DFT results

At the RPA@r²SCAN on r²SCAN+rVV10 geometries level, o-HfO2 (Pca2₁, polar) (in-plane lattice fixed to the polar phase's (001) plane at 0% biaxial strain, most stable orientation of this phase) (remark: not checked against measurements) shows an energy relative to the polar o-phase (Pca2_1) film of 0.0 meV per formula unit.
At the HSE06 on r²SCAN geometries level, InGaZnO4 in the R3m structure with 25% Ge occupancy of the Ga positions (dopant density 3.1×10²¹ cm⁻³) (Ga/Zn layer-ordered crystal, periodic neutral dopants, pristine r2SCAN cell, no SOC) (remark: this method missed its lab check) shows a computed Δ(E_C − E_V) of the pristine host with the same density n of jellium-compensated electrons of -0.244 eV, an optical bandgap increase of the undoped host with as many excess electrons in a homogeneous neutralizing background of 1.878 eV, a conductivity effective mass of the undoped host with an equal electron concentration in jellium of 0.610 m_e and an unscreened plasma frequency of the undoped host with the same number of electrons in a jellium background of 2.63 eV.
At the rev-vdW-DF2 level, benzotriazole adsorbed on bare RuAl(110) (1.00 intact molecules per nm²) (remark: the same calculation in r2SCAN+rVV10 missed its lab check) shows an E_slab+ads − E_slab − E_ads,free of -2.49 eV.
According to LAK + Landauer transport, S solute at the (10-12)[1-210] STGB in hcp Ru (replacing Ru, 5.84 solute atoms per nm²) (remark: the same calculation in r2SCAN missed its lab check on pure metals' clean boundaries; may not be converged) has an increase in resistance-area product over the clean boundary of -0.060 fΩ m², a specific resistance (resistance × area) of 0.490 fΩ m², a ⟨R⟩, average electron reflection probability of 46.1 % and a ballistic Landauer conductance per unit area of 0.9410 ×10¹⁵ S/m².
According to RPBE on r²SCAN+rVV10 geometries, one Sn atom on free-standing pristine monolayer 1T-PtS2 (remark: not checked against measurements) has a through-sheet diffusion barrier from the deepest site of 2.92 eV.
According to r²SCAN+rVV10, zinc blende AlN with B on 4.17% of the cation sites (stress-free, one quasi-random Al46B2N48 cell) (remark: not checked against measurements) has a unit-cell dimension a of 4.336 Å.
At the HSE06 hybrid DFT level, interstitial Pt in β-Si3N4 (P63/m, #176) (spin magnetic moments of 1 and 0 μB in charge states +1 and 0, respectively) (remark: the carrier changes its orbital on the way; one vibration describes it poorly; such barriers missed their lab check, and real ones can be far lower) shows a Marcus barrier height for hole trapping at the defect with charge 0 of 0.07 eV.
According to transition-state theory on rev-vdW-DF2//r²SCAN+rVV10, the etch step *PH + HBr(g) → Br (on 2 In) + *PH-H (HBr splitting its H-Br bond) on InP(100)-(2×2), ending in P dimers with one H each (A = 1.39 nm² per surface cell) (remark: not checked against measurements) has a base-10 logarithm of the forward rate per unoccupied site in s⁻¹, from the gas at 1 Torr, 25 °C of 1.8, a base-10 logarithm of the forward rate per unoccupied site in s⁻¹, from the gas at 1 Torr, 250 °C of 2.2, a base-10 logarithm of the forward rate per unoccupied site in s⁻¹, from the gas at 1 Torr, 600 °C of 2.6, a log10 of the rate coefficient in s⁻¹ for crossing the activation barrier from the adsorbed state, 25 °C of 4.7, a log10 of the rate coefficient in s⁻¹ for crossing the activation barrier from the adsorbed state, 250 °C of 8.1 and a log10 of the rate coefficient in s⁻¹ for crossing the activation barrier from the adsorbed state, 600 °C of 10.0.
According to rev-vdW-DF2//r²SCAN+rVV10, the etch step *IrCl3 + *Cl → IrCl4(g) (the Ir is an adatom, and takes Cl from the terrace) on Ir(111) with its terrace covered by 5.9 Cl per nm² (A = 1.02 nm² per surface cell) (remark: not checked against measurements) has an E_act of 0.49 eV and an activation energy of the reverse reaction, measured from the adsorbed products of 0.04 eV.
At the r2SCAN meta-GGA level, an O atom (bonded to 1 In, 1 Ga and 1 Zn; 3.14 Å from the defect) at an O vacancy holding one H (charge +1; as H on metal; the missing O was bonded to 1 In and 2 Ga; nearest metals Ga at 1.9 Å, Ga at 1.9 Å, In at 2.7 Å, Zn at 3.4 Å and In at 3.5 Å) in amorphous phase of In-Ga-Zn-O with 1:3:2 cation stoichiometry (remark: not checked against measurements; a learned potential made the glass; without the cell's charged background, about 0.2 eV higher per unit of positive charge; with the core hole its sign may differ) shows an initial-state O 1s core-level shift (CLS) from the mean O binding energy in the defect-free film of -0.08 eV and a defect-induced initial-state shift in the O 1s binding energy of the same atom of 0.18 eV.
According to ωB97M-V//ωB97X-D3(BJ), gaseous IrCp(CO)(PH3) (name: carbonyl(cyclopentadienyl)(phosphine)iridium) (remark: not checked against measurements; the ion is at best metastable) has an anion vertical detachment energy of 0.99 eV.
At the LAK on r²SCAN geometries level, an In atom (bonded to 5 O; to 6 O without the defect; 2.81 Å from the defect) at an O vacancy (charge +2; the missing O was bonded to 2 In and 2 Zn; nearest metals In at 1.6 Å, Zn at 2.8 Å, In at 2.8 Å, Zn at 3.2 Å and Zn at 3.2 Å) in amorphous In-Zn oxide (In:Zn = 1:3) (remark: such values missed their lab check, which had only other elements; a learned potential made the glass; includes a lasting rearrangement of the glass) shows a quadrupole coupling constant C_Q of ¹¹⁵In of -152 MHz.